Calculated properties

crystal	case	method	remark	result
ZnEt2 adsorbed on β-Si3N4(10-10) with 4.5 NH2 and 4.5 NH per nm²	adsorbed as the whole molecule, 0.76 per square nanometre	r2SCAN+rVV10	-	deformation energy of the surface 0.30 eV; deformation energy of the adsorbate 0.43 eV; interaction energy of the deformed adsorbate and surface -1.81 eV; nonlocal dispersion term of the adsorption energy -0.51 eV
TaCl5 adsorbed on bare wurtzite ZnO(10-10)	coverage 0.75 per nm², intact	r2SCAN+rVV10	at best metastable, as a reacted form is lower in r2SCAN+rVV10; a bond of the surface opens	deformation energy of the surface 4.72 eV; deformation energy of the adsorbate 5.46 eV; interaction energy of the deformed adsorbate and surface -14.14 eV; nonlocal dispersion term of the adsorption energy -0.66 eV; zero-point energy change on adsorption 0.04 eV; highest harmonic wavenumber of the adsorbate 351 cm-1
N2O on chlorine-terminated monoclinic HfO2(-111) with terminal and bridging Cl densities of 2.3 and 6.9 per nm²	adsorbed as the whole molecule, 0.76 per square nanometre	r2SCAN+rVV10	-	deformation energy of the surface 0.00 eV; deformation energy of the adsorbate 0.00 eV; interaction energy of the deformed adsorbate and surface -0.23 eV; nonlocal dispersion term of the adsorption energy -0.13 eV; zero-point energy change on adsorption 0.02 eV; highest harmonic wavenumber of the adsorbate 2344 cm-1
Ta(NtBu)(NEt2)3 adsorbed on bare Ti(0001)	adsorbed as the whole molecule, 0.64 per square nanometre	r2SCAN+rVV10	the slab's magnetism is unchecked; the slab's magnetism is probably much exaggerated; at best metastable, as a reacted form is lower in r2SCAN+rVV10	deformation energy of the surface 1.06 eV; deformation energy of the adsorbate 4.54 eV; interaction energy of the deformed adsorbate and surface -7.86 eV; nonlocal dispersion term of the adsorption energy -1.59 eV
Si(OEt)4 adsorbed on chlorinated rutile TiO2(110), with 2.6 terminal Cl and 2.6 bridging Cl per nm²	adsorbed as the whole molecule, 0.87 per square nanometre	r2SCAN+rVV10	-	deformation energy of the surface 0.14 eV; deformation energy of the adsorbate 0.27 eV; interaction energy of the deformed adsorbate and surface -1.43 eV; nonlocal dispersion term of the adsorption energy -0.82 eV
SiMe3(NHSiMe3) adsorbed on a free monolayer of WS2	adsorbed as the whole molecule, 0.72 per square nanometre	r2SCAN+rVV10	-	deformation energy of the surface 0.00 eV; deformation energy of the adsorbate 0.04 eV; interaction energy of the deformed adsorbate and surface -0.55 eV; nonlocal dispersion term of the adsorption energy -0.47 eV
BCl3 adsorbed on hydroxylated MgO(111), with 13.1 bridging OH per nm²	coverage 1.09 per nm², intact	r2SCAN+rVV10	a bond of the surface opens	deformation energy of the surface 3.37 eV; deformation energy of the adsorbate 3.36 eV; interaction energy of the deformed adsorbate and surface -8.64 eV; nonlocal dispersion term of the adsorption energy -0.36 eV; zero-point energy change on adsorption 0.03 eV; highest harmonic wavenumber of the adsorbate 1172 cm-1
H2O2 on p(2×1)-O/W(110), 0.5 ML O in threefold hollows	adsorbed as the whole molecule, 0.88 per square nanometre	r2SCAN+rVV10	at best metastable, as a reacted form is lower in r2SCAN+rVV10	deformation energy of the surface 0.12 eV; deformation energy of the adsorbate 0.05 eV; interaction energy of the deformed adsorbate and surface -1.07 eV; nonlocal dispersion term of the adsorption energy -0.26 eV; zero-point energy change on adsorption 0.06 eV; highest harmonic wavenumber of the adsorbate 3592 cm-1
CF4 adsorbed on fluorinated bixbyite Y2O3(111) with 3.1 bridging F per nm²	adsorbed as the whole molecule, 0.52 per square nanometre	r2SCAN+rVV10	-	deformation energy of the surface 0.00 eV; deformation energy of the adsorbate 0.01 eV; interaction energy of the deformed adsorbate and surface -0.47 eV; nonlocal dispersion term of the adsorption energy -0.22 eV; zero-point energy change on adsorption 0.02 eV; highest harmonic wavenumber of the adsorbate 1291 cm-1
SiHMe3 adsorbed on bare hexagonal La2O3(0001)	coverage 0.83 per nm², intact	r2SCAN+rVV10	at best metastable, as a reacted form is lower in r2SCAN+rVV10	deformation energy of the surface 0.02 eV; deformation energy of the adsorbate 0.14 eV; interaction energy of the deformed adsorbate and surface -0.67 eV; nonlocal dispersion term of the adsorption energy -0.32 eV
RuO4 on bare CoSi2(111) terminated by a Si-Co-Si trilayer	adsorbed as the whole molecule, 0.91 per square nanometre	r2SCAN+rVV10	partly dissociated, with a bond stretched by over 18%; at best metastable, as a reacted form is lower in r2SCAN+rVV10; a bond of the surface opens	deformation energy of the surface 1.90 eV; deformation energy of the adsorbate 9.06 eV; interaction energy of the deformed adsorbate and surface -18.06 eV; nonlocal dispersion term of the adsorption energy -0.44 eV; zero-point energy change on adsorption 0.02 eV; highest harmonic wavenumber of the adsorbate 903 cm-1
MoCl5 adsorbed on fluorinated bixbyite In2O3(111), with 3.4 bridging F per nm²	coverage 0.56 per nm², intact	r2SCAN+rVV10	at best metastable, as a reacted form is lower in r2SCAN+rVV10; a bond of the surface opens	deformation energy of the surface 2.61 eV; deformation energy of the adsorbate 1.75 eV; interaction energy of the deformed adsorbate and surface -6.75 eV; nonlocal dispersion term of the adsorption energy -0.62 eV; zero-point energy change on adsorption 0.04 eV; highest harmonic wavenumber of the adsorbate 701 cm-1
SiH3(NMe2) adsorbed on AlN(0001), with OH on three in four of the top Al atoms and H2O on the rest	adsorbed as the whole molecule, 1.00 per square nanometre	r2SCAN+rVV10	the slab has an unscreened polarization field; the surface is metastable, as it has a lower form; at best metastable, as a reacted form is lower in r2SCAN+rVV10	deformation energy of the surface 0.56 eV; deformation energy of the adsorbate 0.12 eV; interaction energy of the deformed adsorbate and surface -1.27 eV; nonlocal dispersion term of the adsorption energy -0.32 eV